{"formula": "OH-terminated amorphous HfO2 (6.7 OH nm⁻²)", "case": "reaction O-H* + ZnEt2 → O-ZnEt* + C2H6 (ZnEt2 = diethylzinc) at a full inhibitor layer of aniline (bound by aniline + OH* → C6H6N* + H2O; 4.2 per nm²), less one molecule per cell,, cell footprint 1.19 nm²", "xc": "r2SCAN+rVV10", "remark": "one patch of a glass that a learned potential made", "length of the reacting H–C bond in the transition-state structure [Å]": 1.46, "smaller reactive Zn-O separation at the transition state [Å]": 2.09, "TS Zn···O distance, longer reacting contact [Å]": 2.89, "length of the reacting O–H bond in the transition-state structure [Å]": 1.20, "length of the reacting Zn–C bond in the transition-state structure [Å]": 2.13}
{"formula": "clean Cu(111)", "case": "reaction RuO4 → RuO3* + O* at a full inhibitor layer of isopropanol (bound by iPrOH → C3H7O* + ½ H2; 3.4 per nm²), less one molecule per cell,, cell footprint 1.48 nm²", "xc": "r2SCAN+rVV10", "length of the reacting Ru–O bond in the transition-state structure [Å]": 2.53, "length of the reacting Ru–Cu bond in the transition-state structure [Å]": 2.62, "length of the reacting O–Cu bond in the transition-state structure [Å]": 1.91}
{"formula": "bare W(110)", "case": "reaction [C6H6N]* + Ta(NMe2)5 → NMe2* + [C6H6N]Ta(NMe2)4* (Ta(NMe2)5 = pentakis(dimethylamido)tantalum) at a full inhibitor layer of aniline (bound by aniline → C6H6N* + ½ H2; 2.7 per nm²), less one molecule per cell,, 1.48 nm² cell", "xc": "rev-vdW-DF2//r2SCAN+rVV10", "remark": "not checked against measurements; from a constrained structure, not a true saddle", "ΔETS (vs. separated reactants) [eV]": 1.04, "activation energy from the adsorbed state [eV]": 1.97}
{"formula": "pristine TiN(100)", "case": "reaction [C5H7O2]* + Zr(NMe2)4 → NMe2* + [C5H7O2]Zr(NMe2)3* (Zr(NMe2)4 = tetrakis(dimethylamido)zirconium) at a full inhibitor layer of acetylacetone (enol) (bound by Hacac → C5H7O2* + ½ H2; 3.4 per nm²), less one molecule per cell,, surface cell area 1.78 nm², p = 10 Pa", "xc": "transition-state theory on rev-vdW-DF2//r2SCAN+rVV10", "remark": "not checked against measurements; from a constrained structure, not a true saddle; other bonds change too; the top may be a constrained point on the way into the layer; with estimated vibrations", "lg(k_rev/s⁻¹), T = 250 °C": 1.4}
{"formula": "OH-terminated amorphous SiO2 (4.1 OH nm⁻²)", "case": "reaction O-H* + HfCp(NMe2)3 → O-Hf(C5H5)(NMe2)2* + HNMe2 (HfCp(NMe2)3 = (cyclopentadienyl)tris(dimethylamido)hafnium) at a full inhibitor layer of (dimethylamino)dimethyl(octyl)silane (bound by SiMe2(nOct)(NMe2) + H* → SiC10H23* + C2H7N; 2.8 per nm²), less one molecule per cell,, cell footprint 1.45 nm²", "xc": "optB88-vdW//r2SCAN+rVV10", "remark": "not checked against measurements; one patch of a glass that a learned potential made; the reference layer relaxed to a lower form; the slab has a lower form", "adsorbed-product state energy with respect to the isolated reactants [eV]": -0.77}
{"formula": "clean Ru(0001)", "case": "reaction Cu(dmap)2 → C10H23CuN2O2* + H* (by C-H scission; Cu(dmap)2 = bis(1-dimethylamino-2-propoxo)copper), surface cell area 1.57 nm², p = 10 Pa", "xc": "transition-state theory on rev-vdW-DF2//r2SCAN+rVV10", "remark": "this method missed its lab check on sticking probabilities; assumes that the H is carried off; other bonds change too; the adsorbed molecule has a nearly broken bond", "log10 of net reaction events per site per second at 150 °C, disregarding competing reactions": 4.2, "log10 of net reaction events per site per second at 250 °C, disregarding competing reactions": 4.1, "log10 of net reaction events per site per second at 350 °C, disregarding competing reactions": 4.1, "log10 of net reaction events per site per second at 450 °C, disregarding competing reactions": 4.1}